First-principles data

Crystal	Symmetry	Case	Method	Computed band gap [eV]
tetragonal WIr8 (001) surface	I4/mmm	5.8 Å film	HISS	0.00